Formula & Space group & System & Functional & Ionization potential (IP) [eV] \\
\hline
jeppeite (K2Ti6O13) & C2/m & (010) surface, ending in K2Ti6O13 over K2Ti6O13, from the bulk band edges & HSE06 & 7.19 \\
AgB4O6F & C2 & (001) surface, ending in F over B, from the bulk band edges & HSE06 & 8.70 \\
CdAl4As4Se & R3m & (11-20) surface, ending in CdAl4As4Se over CdAl4As4Se, from the bulk band edges & HSE06 & 5.79 \\
Ca2NbN3 & C2/c & (110) surface, ending in Ca over N and Ca, from the bulk band edges & r²SCAN & 2.23 \\
(10-10) CsNO$_{3}$ surface & P3$_{1}$, trigonal & terminated by O over O and O, from the bulk band edges & r²SCAN & 6.21 \\
C8H10K2N2Zn & C2/c & (11-1) surface, ending in H over half a plane of H, H and C, from the bulk band edges & r2SCAN+rVV10 & 5.44 \\
Ca3Ge2P4 & P21/c & (010) surface, ending in Ca2P over P, from the bulk band edges & r²SCAN & 4.42 \\
(10-11) PdZnF$_{6}$ surface & R-3, rhombohedral & terminated by a half layer of Zn over F, from the bulk band edges & HSE06 & 11.27 \\
(010) CdAg$_{2}$SiSe$_{2}$S$_{2}$ surface & Fmm2, orthorhombic & terminated by a half layer of Ag over Se, from the bulk band edges & r²SCAN & 5.81 \\
Gd3Y13O24 & C2 & (001) surface, ending in YO2 over Y2O, from the bulk band edges & r²SCAN & 5.16 \\
CoZr2S4 & Cm & (100) surface, ending in 4 S over 4 Zr, 4 S and Co, from the bulk band edges & HSE06 & 5.64 \\
Ca2NiRuO6 & C2/m & (31-1) surface, ending in half a plane of O over half a plane of O and O, from the bulk band edges & HSE06 & 6.93 \\